First-principles data

| compound | case | theory | remark | initial-state Ga 1s binding energy relative to the average for gallium in the defect-free film [eV] | defect-induced initial-state shift in the Ga 1s binding energy of the same atom [eV] |
|---|---|---|---|---|---|
| low-density amorphous InGaZnO4 (5.53 g/cm³) | Ga atom (bonded to 4 O; 3.76 Å from the defect) at an O vacancy holding one H (charge -1; as H on metal; the missing O was bonded to 1 Ga and 2 Zn; nearest metals Ga at 1.8 Å, Zn at 2.1 Å, Zn at 2.6 Å, In at 2.9 Å and Ga at 3.1 Å) | DFT (r2SCAN) | not checked against measurements; a learned potential made the glass; the structure isn't a minimum in HSE06; it may ionize in a larger cell; metals trap two of the electrons, and in HSE06 such forms are almost never as stable as charge +1; includes a lasting rearrangement of the glass; without the cell's charged background, about 0.2 eV higher per unit of positive charge; with the core hole its sign may differ | -0.24 | 0.27 |